Computed values

crystal  space group  system  method  remark  result
Nb$_2$Co$_3$Ir  R-3m  -  DFT (r2SCAN)  -  density 11.54 g/cm³; mean distance to the nearest neighbour 2.527 Å; lattice constant a 4.758 Å; lattice constant c 12.21 Å; mean distance from the Nb site to its 16 nearest neighbours 2.867 Å
Sc3Cu2Hg  P4/mmm  -  hybrid DFT (HSE06)  -  density of states within about 0.2 eV of the Fermi level 0.460 states/eV per atom
AgMg5  I4/mcm  -  DFT-PBEsol  -  theoretical band gap 0.0 eV
Re$_5$In  Cmmm  -  hybrid DFT (HSE06)  doubtful: it includes the strain energy of another functional's geometry  formation energy 0.4 eV/atom
BaNi$_3$  R-3m  under biaxial strain of +3% in the (0001) plane  TPSS  -  density of states within about 0.2 eV of the Fermi level 1.027 states/eV per atom; mean Fermi velocity 2.585 10⁵ m/s
BaPbAl$_4$Se$_4$Te$_4$  C222  -  SCAN  -  onset of strong absorption (10 per μm) 2.743 eV; reflectance at 589 nm 25.97 %; refractive index at 589 nm 3.078; extinction coefficient at 589 nm 0.000; refractive index at 193 nm 1.817; extinction coefficient at 193 nm 2.052
Ca$_6$In$_2$O  Fm-3m  -  r2SCAN+D3(BJ)-ATM  -  volume 27 Å³/atom
Ti$_8$Cr  I4/mmm  -  DFT-PBEsol  -  volume 16 Å³/atom
AgInSn  R3m  -  DFT (r2SCAN)  -  density of states within about 0.2 eV of the Fermi level 0.412 states/eV per atom; mean Fermi velocity 10.80 10⁵ m/s
CuInSnTe$_4$  I-4  -  hybrid DFT (HSE06)  -  volume 33 Å³/atom
Cu$_2$ZnSi$_2$  C2/m  -  DFT (r2SCAN)  -  density 5.670 g/cm³; mean distance to the nearest neighbour 2.395 Å; lattice constant a 5.120 Å; lattice constant b 6.411 Å; lattice constant c 4.585 Å; β of the conventional cell 104.6 °
Zn$_2$In$_2$S$_2$Se$_3$  P-3m1  -  r2SCAN+D3(BJ)  without LO-TO splitting  highest zone-center phonon frequency 381 cm-1
C$_{10}$H$_{12}$N$_2$  P2$_1$/c  under an applied pressure of 1.5 GPa  r2SCAN+rVV10  -  hole mass (harmonic mean over directions) 1.523 m_e
FeNb2S6  Cc  -  HSE06+D3(BJ)  doubtful: it includes the strain energy of another functional's geometry  energy relative to the Cm order with 67% unlike pairs 2.501 meV/atom
MgZn$_2$Cl$_6$  C2/m  -  r2SCAN+rVV10  -  mean electron effective mass 0.45 m_e
AuGaGeSe4  I-4  -  DFT (r2SCAN)  -  shear modulus (Hill average) 21.14 GPa; Young's modulus (Hill average) 54.02 GPa; elastic constant C11 58.16 GPa; elastic constant C12 26.83 GPa; elastic constant C13 33.39 GPa
Zr$_4$PbC$_2$Se  P-6m2  -  MACE-MPA-0 (machine-learned potential)  without LO-TO splitting  highest zone-center phonon frequency 454 cm-1
VFeCoGe  P4mm  -  DFT-PBEsol  -  longitudinal speed of sound in a polycrystal 5.873 km/s; transverse speed of sound in a polycrystal 2.524 km/s; elastic Debye temperature 375.4 K
Ta$_2$Pt$_2$GeSi  Pmc2$_1$  -  MACE-MPA-0 (machine-learned potential)  -  bulk modulus 246 GPa
Au$_3$CoSn$_3$  R-3  -  DFT-PBEsol  -  volume 20 Å³/atom
Sc$_2$S$_3$  Fddd  under an applied pressure of 1.5 GPa  hybrid DFT (HSE06)  -  longest distance from Sc to its first shell of neighbours 2.589 Å; change in volume -2.342 %
CdRuNi$_2$C  P4/mmm  +1.5% uniaxial strain parallel to [100]  r2SCAN+rVV10  -  volume 12 Å³/atom
BaCu2Se2  Pnma  -1.5% biaxial strain in the (001) plane  DFT (r2SCAN)  -  onset of strong absorption (10 per μm) 2.049 eV; reflectance at 589 nm 31.66 %; refractive index at 589 nm 3.488; extinction coefficient at 589 nm 0.524; refractive index at 193 nm 2.365; extinction coefficient at 193 nm 1.773
Y$_2$ScCu$_9$  R-3m  -  SevenNet-0 (machine-learned potential)  without LO-TO splitting  highest zone-center phonon frequency 270 cm-1